Calculated properties

HfNbO₆Sr₂ (I4/m, no. 87)
functional: SevenNet-0 (machine-learned potential)
remark: without LO-TO splitting
highest optical phonon frequency at Γ: 700 cm-1

Se₈Sn₃Ti (P3̄m1, no. 164)
functional: MACE-MPA-0+D3(BJ) (machine-learned potential)
remark: without LO-TO splitting
highest optical phonon frequency at Γ: 234 cm-1

ordered InGa₀.₅Al₀.₅Se₃ (R3, no. 146)
functional: DFT-PBEsol
remark: without LO-TO splitting
highest optical phonon frequency at Γ: 269 cm-1

B2 WMo (Pm-3m)
functional: PET-OMat-S (machine-learned potential)
remark: without LO-TO splitting
highest optical phonon frequency at Γ: 176 cm-1

BiTh (Pm3̄m, no. 221), lattice parameters set to ThSb values
functional: PBEsol+SOC
remark: without LO-TO splitting
highest optical phonon frequency at Γ: 118 cm-1

ordered PbSe₀.₅Te₀.₅ (R3̄m, no. 166), under an applied pressure of 2 GPa
functional: DFT-PBEsol
remark: without LO-TO splitting
highest optical phonon frequency at Γ: 130 cm-1

Co₂NbRu (P4/mmm, no. 123)
functional: PET-OMat-S (machine-learned potential)
remark: without LO-TO splitting
highest optical phonon frequency at Γ: 230 cm-1

MgTe₄Y₂ (P6̄m2, no. 187), (0001)-plane biaxial strain: +2%, cell clamped out of plane
functional: DFT-PBE
remark: without LO-TO splitting
highest optical phonon frequency at Γ: 242 cm-1

HfSeTe, two-dimensional structure
functional: PET-OMAD-S (machine-learned potential)
remark: without LO-TO splitting
highest optical phonon frequency at Γ: 207 cm-1

ordered Hf₀.₅Ti₀.₅O (P321, no. 150)
functional: CHGNet 0.3.0 (machine-learned potential)
remark: without LO-TO splitting
highest optical phonon frequency at Γ: 427 cm-1

As₂Se₃Y₄ (P6̄m2, no. 187)
functional: MACE-MPA-0+D3(BJ) (machine-learned potential)
remark: without LO-TO splitting
highest optical phonon frequency at Γ: 229 cm-1

Ba3Si2 (P43212)
functional: SevenNet-l3i5 (machine-learned potential)
remark: without LO-TO splitting
highest optical phonon frequency at Γ: 301 cm-1